DFT results

crystal & system & theory & remark & transition-state energy referenced to the vapor-phase reactant [eV] & change in apparent activation energy relative to the clean surface, both measured from the gas phase [eV] \\
\hline
reaction Ru(EtCp)2* → Ru(cyclo[C(CH2CH3)CCHCHCH])(EtCp)* + H* on Ru(10-15) precovered with 11.8 H per nm² & lateral cell area: 1.69 nm² & r2SCAN+rVV10//rev-vdW-DF2 & the same calculation in rev-vdW-DF2 missed its lab check on clean surfaces' barriers & -1.29 & 1.74 \\